Simulation summary

1. Y<sub>0.39</sub>Hf<sub>0.31</sub>Zr<sub>0.3</sub>O<sub>1.805</sub> glass: r²SCAN+rVV10 (remark: a learned potential made the glass) Cahill-Pohl lower limit to the thermal conductivity at room temperature 0.96 W m⁻¹ K⁻¹, κ<sub>min</sub> (Cahill-Pohl, high-T limit) 1.1 W m⁻¹ K⁻¹, longitudinal elastic wave speed 5.32 km s⁻¹, shear wave velocity 2.73 km s⁻¹
2. As<sub>13</sub>Se<sub>48</sub>Te<sub>39</sub> glass: r²SCAN+rVV10 (remark: a learned potential made the glass) static relative permittivity 27.2
3. Al<sub>10</sub>Cu<sub>17.9</sub>Ni<sub>14.6</sub>Ti<sub>5</sub>Zr<sub>52.5</sub> glass: r²SCAN (remark: a learned potential made the glass; this method failed its lab check) thermal conductivity (electron + phonon) at 600 K 9.10 W m⁻¹ K⁻¹
4. Zr<sub>0.76</sub>Hf<sub>0.12</sub>Ti<sub>0.12</sub>O<sub>2</sub> glass: r²SCAN+rVV10 (remark: a learned potential made the glass) harmonic lattice specific heat C<sub>V</sub> at 500 K 0.520 J g⁻¹ K⁻¹, harmonic lattice specific heat C<sub>V</sub> at 600 K 0.537 J g⁻¹ K⁻¹
5. Si<sub>0.41</sub>C<sub>0.25</sub>B<sub>0.23</sub>H<sub>0.11</sub> glass (2.275 g/cm3): r²SCAN+rVV10 (remark: a learned potential made the glass; this method failed its lab check; its conductivities tend to be low) AF thermal conductivity at 100 K 0.382 W m⁻¹ K⁻¹, AF thermal conductivity at 150 K 0.567 W m⁻¹ K⁻¹, AF thermal conductivity at 200 K 0.693 W m⁻¹ K⁻¹, AF thermal conductivity at 250 K 0.778 W m⁻¹ K⁻¹, AF thermal conductivity at 400 K 0.908 W m⁻¹ K⁻¹, AF thermal conductivity at 500 K 0.947 W m⁻¹ K⁻¹
6. Sn<sub>0.64</sub>In<sub>0.17</sub>Si<sub>0.1</sub>W<sub>0.09</sub>O<sub>2.005</sub> glass: r²SCAN+rVV10 (remark: a learned potential made the glass) electronic dielectric constant 4.14, static relative permittivity 15.1
7. Si<sub>0.39</sub>Y<sub>0.36</sub>Al<sub>0.25</sub>O<sub>x</sub>N<sub>y</sub> glass (N/(N+O) = 0.2): r²SCAN+rVV10 (remark: a learned potential made the glass) harmonic lattice specific heat C<sub>V</sub> at 500 K 0.718 J g⁻¹ K⁻¹, harmonic lattice specific heat C<sub>V</sub> at 600 K 0.754 J g⁻¹ K⁻¹
8. amorphous Si55K23Mg22 oxide: r²SCAN (remark: a learned potential made the glass) static relative permittivity 6.206
9. amorphous Si64Na27P9 oxide: r²SCAN+rVV10 (remark: a learned potential made the glass) electronic dielectric constant 2.20, static relative permittivity 5.20
10. Si<sub>0.7</sub>B<sub>0.18</sub>K<sub>0.12</sub>O<sub>1.73</sub> glass: r²SCAN+rVV10 (remark: a learned potential made the glass) density 2.179 g cm⁻³, tensile modulus 46.855 GPa, average cation coordination number 4.136, average distance between bonded atoms 1.823 angstrom, formation energy -2.854 eV per atom
11. Pb<sub>0.46</sub>W<sub>0.4</sub>Te<sub>0.14</sub>O<sub>1.94</sub> glass: r²SCAN+rVV10 (remark: a learned potential made the glass; the cells have voids) electronic dielectric constant 4.08, static relative permittivity 19.4
12. amorphous Zr61Si39 oxide: r²SCAN+rVV10 (remark: a learned potential made the glass; this method failed its lab check; its conductivities tend to be low) AF thermal conductivity at 600 K 1.00 W m⁻¹ K⁻¹